Simulation summary

## amorphous Ga-Zn oxide (Ga:Zn = 1:1), O atom (bonded to 2 Ga and 1 Zn; 2.67 Å from the defect) at an O vacancy (charge +2; the missing O was bonded to 2 Ga and 1 Zn; nearest metals Zn at 1.5 Å, Ga at 2.1 Å, Ga at 2.9 Å, Zn at 3.1 Å and Ga at 3.3 Å)
HSE06 on r2SCAN geometries results
remark: such values missed their lab check; a learned potential made the glass; includes a lasting rearrangement of the glass
C_Q(¹⁷O): 5.02 MHz

## amorphous GaZnO_x (Ga/Zn = 2/1), O atom (bonded to 2 Ga and 1 Zn at 1.83 to 2.01 Å) (the lower in coupling of 2 such), defect-free, quenched sample 8
DFT (r2SCAN) results
remark: such values missed their lab check; a learned potential made the glass
C_Q(¹⁷O): 5.00 MHz
electric-field-gradient (EFG) asymmetry η: 0.89

## amorphous GaZnO_x (Ga/Zn = 5/1), O atom (bonded to 2 Ga and 1 Zn; 3.09 Å from the defect) at interstitial H (charge -1; as H on metal; nearest metals Ga at 1.6 Å, Ga at 2.7 Å, Ga at 3.2 Å, Ga at 3.2 Å and Zn at 3.4 Å)
HSE06 on r2SCAN geometries results
remark: such values missed their lab check; a learned potential made the glass; usually not the lowest form at this charge; includes a lasting rearrangement of the glass
C_Q(¹⁷O): 6.28 MHz

## amorphous In-Ga-Zn-O (In:Ga:Zn = 1:2:1), O atom (bonded to 3 Ga; 2.82 Å from the defect) at an O vacancy (charge 0; the missing O was bonded to 1 In and 3 Ga; nearest metals Ga at 1.4 Å, In at 2.0 Å, Ga at 2.3 Å, Ga at 2.6 Å and Ga at 3.5 Å)
LAK on r2SCAN geometries results
remark: such values missed their lab check; a learned potential made the glass
C_Q(¹⁷O): 6.22 MHz

## amorphous GaZnO_x (Ga/Zn = 1/5), O atom (bonded to 4 Zn; 3.69 Å from the defect) at an O vacancy with one H 2.6 Å away (charge -1; as H on metal; the missing O was bonded to 1 Ga and 2 Zn; the metals nearest to the vacant site are Zn at 1.4 Å, Zn at 1.5 Å, Zn at 1.8 Å, Ga at 2.5 Å and Zn at 2.9 Å)
DFT (r2SCAN) results
remark: such values missed their lab check; a learned potential made the glass; it may ionize in a larger cell; metals trap two of the electrons, and in HSE06 such forms are almost never as stable as charge +1
C_Q(¹⁷O): 2.18 MHz
electric-field-gradient (EFG) asymmetry η: 0.81

## amorphous InZnO_x (In/Zn = 1/5), O atom (bonded to 4 Zn; 3.02 Å from the defect) at an O vacancy (charge 0; the missing O was bonded to 4 Zn; nearest metals Zn at 1.6 Å, Zn at 1.7 Å, Zn at 1.8 Å, Zn at 2.5 Å and In at 3.0 Å)
LAK on r2SCAN geometries results
remark: such values missed their lab check; a learned potential made the glass; it may ionize in a larger cell
C_Q(¹⁷O): 1.54 MHz

## amorphous In-Ga-Zn-O (In:Ga:Zn = 3:2:1), O atom (bonded to 3 In and 1 Zn; 3.91 Å from the defect) at an O vacancy holding one H (charge +1; as H on metal; the missing O was bonded to 1 In, 1 Ga and 2 Zn; nearest metals Ga at 1.9 Å, Zn at 2.3 Å, In at 2.5 Å, Zn at 2.6 Å and Ga at 3.2 Å)
LAK on r2SCAN geometries results
remark: such values missed their lab check; a learned potential made the glass; includes a lasting rearrangement of the glass
C_Q(¹⁷O): -3.37 MHz

## amorphous InZnO_x (In/Zn = 1/3), O atom (bonded to 2 In and 1 Zn; 3.20 Å from the defect) at an O vacancy (charge +2; the missing O was bonded to 4 Zn; nearest metals Zn at 1.8 Å, Zn at 1.9 Å, Zn at 2.0 Å, Zn at 2.1 Å and Zn at 3.0 Å)
HSE06 on r2SCAN geometries results
remark: such values missed their lab check; a learned potential made the glass
C_Q(¹⁷O): 5.41 MHz